DFT results

When GaSe doped to 10^18.7 cm⁻³ with zinc, grown at 900 °C in 10^0 bar of hydrogen with the anion chemical potential a fraction 1 of the way from the anion-poor to the anion-rich limit, and subsequently annealed at 600 °C is calculated with VASP (PBEsol with hybrid band edges) (remark: in holes, at the solubility limit), the log10 of the doping limit in cm⁻³ is 15.70.
We ran VASP (PBEsol with hybrid band edges) on GaP, doped with 10^19.3 cm⁻³ Mg, grown at 1000 °C with anion share 0.6 and 10^−1 bar of hydrogen, annealed at 475 °C (remark: in holes, at the solubility limit) and found that its log10 of the doping limit in cm⁻³ is 18.26.
When 4H-SiC with aluminum doping of 10^20.7 cm⁻³ for a growth temperature of 1200 °C and an anion share of 0.9 is calculated with VASP (PBEsol) (remark: in holes, at the solubility limit), the log10 of the doping limit in cm⁻³ is 18.68.
When ZnTe (dopant: P, doping density: 10^19/cm³, growth: 900 °C at anion share 0.35) is calculated with our DFT code (r2SCAN) (remark: in holes, at the solubility limit), the log10 of the doping limit in cm⁻³ is 20.20.
We ran our DFT code (r2SCAN) on GaAs (dopant: Zn, doping density: 10^17.65/cm³, growth: 800 °C at anion share 1) (remark: in holes, at the solubility limit) and found that its log10 of the doping limit in cm⁻³ is 20.22.
When BP (dopant: Si, doping density: 10^19.9/cm³, growth: 1100 °C at anion share 0) is calculated with HSE06 (33% exact exchange in cubic BN) defect energies in mass action (remark: in holes, at the solubility limit), the log10 of the doping limit in cm⁻³ is 18.62.
When the 4H polytype of SiC containing 10^20.5 Al atoms/cm³ and 10^17.2 Sn atoms/cm³ as dopants after growth at 2200 °C in a 10^−1 bar hydrogen ambient with anion share 1 is calculated with VASP (PBEsol with hybrid band edges) (remark: hydrogen from H2 or its compound with the anion, whichever gives it the lower chemical potential; in holes, at the solubility limit), the log10 of the doping limit in cm⁻³ is 18.02.
We ran HSE (33% exact exchange) defect energies with mass action on ZnSe (dopant: Li, doping density: 10^18/cm³, growth: 1000 °C at anion share 1) (remark: in holes, at the solubility limit) and found that its log10 of the doping limit in cm⁻³ is 18.57.